DFT results

A Hf atom (in C16H41HfN4; bonded to 4 N, and to O of the surface) of reacted Hf(NEt2)4 (turned into C16H41HfN4 (with H from the slab, on O)) on a-Al2O3 functionalized with OH at 7.2 groups/nm² (adsorbate coverage of 0.45 per nm²) was studied in r2SCAN on r2SCAN+rVV10 geometries (remark: one small patch, and a learned potential made the glass; the surface is metastable, as it has a lower form; other products may be lower), where its ground-state q_Bader(Hf) equals 2.42 e, its Bader charge on core-ionised Hf, counting the hole's positive charge equals 2.45 e and its adsorbate Bader electron gain in the core-hole state (overstates charge transfer) equals 0.21.
A surface Hf atom (bonded to 3 O, 4 F and H; 2.2 Å below the adsorbate-free surface's top heavy atom) beside intact adsorbed ZnEt2 on fluorinated monoclinic HfO2(-111) surface (18.3 F/nm²) (adsorbate coverage of 0.76 per nm²) was studied in r2SCAN on r2SCAN+rVV10 geometries (remark: the surface is metastable, as it has a lower form; a bond of the surface opens; less sure, as electrons probably drifted into a level that the hole pulls down), where its Bader charge on core-ionised Hf, counting the hole's positive charge equals 2.74 e.
La on Zr's site next to N on O's site in HfZrO4 (space group Pc) (polar orthorhombic phase, Hf and Zr in alternate (001) planes, charge 0, on the O site with 2 Zr at 2.04 to 2.16 Å and 1 Hf at 2.13 Å, atom: Hf with 6 O at 2.00 to 2.25 Å and 1 N at 2.14 Å, 2.1 Å from the defect) was studied in DFT (r2SCAN), where its Hf Bader charge q (ground state) equals 2.58 e and its defect-induced change in the Bader charge on hafnium equals -0.08 e.
an extra Hf atom in amorphous Ni50Ta50 (relaxed from the largest voids, mean over sites) was studied in DFT (r2SCAN) (remark: a learned potential made the glass), where its Bader effective charge of Hf at its stable site, positive for electron loss equals 1.19 e, its V_B(Hf), relaxed site equals 13.9 Å3, its m_Hf at the local minimum equals 0 μ_B and its distance from Hf to its nearest neighbor at rest equals 2.47 Å.